triclinic Ag₃O₈P₂ [P1̄]; DFT-r2SCAN; calculated electronic band gap: 0.0 eV
trigonal Br₆CsKPa [P3̄1c]; DFT-HSE06; calculated lowest direct bandgap: 3.41 eV
monoclinic CaCl₄Ra [P2/c]; r2SCAN+rVV10; E_form: -2.9 eV per atom
orthorhombic AlB₄V₃ [Pmmm]; DFT-r2SCAN; wavelength at the reflectance minimum: 690 nm; reflectivity at the dip: 48 %
orthorhombic Al₄CaS₇ [Pmn2₁]; r2SCAN shifted to the HSE06 gap; direct absorption onset at α = 1 μm⁻¹: 4.62 eV; calculated absorption onset relative to the band gap: 0.27 eV; direct absorption onset at α = 10 μm⁻¹: 4.80 eV; absorption coefficient at 589 nm from direct transitions: 0.00 per μm; ideal solar cell efficiency for a 0.5 μm thick absorber with direct absorption only: 0.0 %
monoclinic NaFe(SO₄)F·2H₂O [P2₁/m]; r2SCAN+U shifted to the HSE06 gap; long-wavelength refractive index: 1.56; ε_inf: 2.42; real part of the complex refractive index at 589 nm: 1.57; zero-frequency electronic birefringence Δn(0): 0.015; optical birefringence at 589 nm: 0.016; Vd: 70
orthorhombic AuBaCeSe₃ [Cmcm]; r2SCAN+rVV10 shifted to the HSE06 gap; index of refraction along a at a wavelength of 589 nm: 2.68; refractive index nb at 589 nm: 2.61; refractive index for 589 nm light polarised parallel to the c-axis: 2.68
tetragonal Mo₄V₅Zn [P4/mmm]; DFT-r2SCAN; Vzz(Zn): -2.46 ×10²¹ V/m²; EFG asymmetry parameter η at the Zn site: 0.00; Zn quadrupolar coupling constant CQ (absolute value): 7.26 MHz; highest-frequency Zn NQR line: 2.18 MHz
NaGaGeTe3 [Cmcm]; r2SCAN+rVV10; ε2 at 0.5 eV excluding the intraband (Drude) term: 0.58; ε2 at 0.75 eV excluding the intraband (Drude) term: 3.4; ε2 at 1 eV excluding the intraband (Drude) term: 2.6; ε2 at 1.25 eV excluding the intraband (Drude) term: 2.4; ε2 at 1.5 eV excluding the intraband (Drude) term: 2.4; ε2 at 2 eV excluding the intraband (Drude) term: 7.6
tetragonal CuLaNiP₂ [I4̄m2]; DFT-r2SCAN; hyperbolic bandwidth: 0.00 eV; mean imaginary part of the interband dielectric function from 800 to 2500 nm: 31
monoclinic Ca₂Cl₈FePb [P2/m]; r2SCAN+U+rVV10; energy above hull (E_hull): 46 meV atom⁻¹; crystallographic density Dx: 3.27 g cm⁻³; DFT+SOC formation energy: -1.945 eV per atom
IrPdPt [C2/m]; DFT-r2SCAN; D(EF) with spin-orbit interaction: 1.13 per eV per atom
tetragonal As₂Ni₄Y [P4₂/mnm]; DFT-r2SCAN; stiffness coefficient c11: 223 GPa; stiffness coefficient c12: 118 GPa; stiffness coefficient c13: 126 GPa; stiffness coefficient c33: 261 GPa; stiffness coefficient c44: 80.8 GPa; stiffness coefficient c66: 78.6 GPa
LaMgAl [P-62m]; DFT-r2SCAN; lanthanum 5d density of states at the Fermi energy per eV per lanthanum atom: 0.39; lanthanum 4f density of states at the Fermi energy per eV per lanthanum atom: 0.037; aluminum 3p density of states at the Fermi energy per eV per aluminum atom: 0.21
triclinic C₂₀H₁₂AgN₃O₃ [P1̄]; DFT-HSE06; calculated lowest direct bandgap: 3.01 eV; calculated band-gap energy (incl. SOC): 2.85 eV
triclinic Ga₂Se₂Te₂Zn [P1]; r2SCAN+rVV10; CBM effective mass: 0.20 m_e
Y2Au3Ga5 [P-4m2]; DFT-r2SCAN; cell volume per atom: 19 Å³ per atom
tetragonal ScSiSm [I4/mmm]; DFT-r2SCAN; stiffness coefficient c11: 127 GPa; stiffness coefficient c12: 47.9 GPa; stiffness coefficient c13: 39.5 GPa; stiffness coefficient c33: 168 GPa; stiffness coefficient c44: 46.0 GPa; stiffness coefficient c66: 71.9 GPa
MgGeS3 [C2/m]; r2SCAN+rVV10; hole mass 5° off the ab-plane normal: 0.86 m_e; hole band mass in a direction inclined at 5° to [100]: 1.7 m_e; hole effective mass along the b axis: 2.4 m_e
orthorhombic AuCu₂In [Pmmn]; DFT-r2SCAN; Cu 3d PDOS per atom integrated over occupied states: 9.8; band center ε_3d − EF of occupied Cu states: -3.03 eV; Au 5d PDOS per atom integrated over occupied states: 9.7; band center ε_5d − EF of occupied Au states: -5.22 eV; In 5s PDOS per atom integrated over occupied states: 1.3; band center ε_5s − EF of occupied In states: -6.46 eV
hexagonal CuEr₃S₇Sn [P6₃]; r2SCAN shifted to the HSE06 gap; long-wavelength refractive index: 2.61; ε_inf: 6.79; real part of the complex refractive index at 589 nm: 2.78; zero-frequency electronic birefringence Δn(0): 0.006; optical birefringence at 589 nm: 0.019; direct absorption onset at α = 1 μm⁻¹: 2.73 eV
tetragonal Pt₈Zn [I4/mmm]; DFT-r2SCAN; ε2 at 3 eV excluding the intraband (Drude) term: 12; ε2 at 5 eV excluding the intraband (Drude) term: 5.1
orthorhombic BiCa₂CrO₆ [Cmc2₁]; r2SCAN+U; magnetic moment: 0.1 Bohr magnetons per atom
tetragonal O₆Pb₂TiZr [P4mm]; GW (G0W0@r2SCAN); calculated lowest direct bandgap: 4.29 eV; quasiparticle renormalization factor Z at the VBM: 0.77; Z factor at the conduction band edge: 0.83; calculated band-gap energy (incl. SOC): 3.61 eV; calculated minimum direct band gap with spin-orbit coupling: 3.98 eV
orthorhombic CuHf₂Zn₃ [Pmm2]; DFT-r2SCAN; absorption cross section per unit volume of a small sphere in water from 400 to 700 nm: 19 μm²/μm³; absorption cross section per unit volume of a small sphere in water from 700 to 1350 nm: 6.7 μm²/μm³
trigonal BaCl₆ScTl [P3̄1c]; r2SCAN+rVV10; minimum scandium–chlorine bond distance d_min: 2.49 Å; minimum barium–chlorine bond distance d_min: 3.07 Å; minimum thallium–chlorine bond distance d_min: 3.15 Å
tetragonal PdTi₂V [P4/mmm]; DFT-r2SCAN; average Bader volume per Ti atom: 11.7 Å³; average Bader volume per V atom: 16.4 Å³; average Bader volume per Pd atom: 21.6 Å³
tetragonal CsMg₂NaP₂ [P4mm]; DFT-HSE06; calculated lowest direct bandgap: 1.89 eV; calculated band-gap energy (incl. SOC): 1.79 eV
triclinic C₉H₄Cl₃IO [P1̄]; r2SCAN+rVV10; ∂Eg/∂p: -105 meV/GPa; calculated derivative of the band gap with respect to ln V: 1.11 eV; calculated dE_g^dir/d ln V: 1.04 eV; bulk modulus: 10.5 GPa
hexagonal C₆FLi₃N₆O₆Sr₂ [P6₃/m]; r2SCAN shifted to the HSE06 gap; direct absorption onset at α = 1 μm⁻¹: 5.60 eV; calculated absorption onset relative to the band gap: 0.14 eV; direct absorption onset at α = 10 μm⁻¹: 6.13 eV; absorption coefficient at 589 nm from direct transitions: 0.00 per μm; ideal solar cell efficiency for a 0.5 μm thick absorber with direct absorption only: 0.0 %
orthorhombic Ni₂Se₈Ta₁₁ [Pnnm]; DFT-r2SCAN; site-projected magnetic moment of Ni: 0.13 μB
He2CaZrF6 [Fm-3m]; r2SCAN+SOC; conduction-band spin-splitting constant α: 0.00 eV Å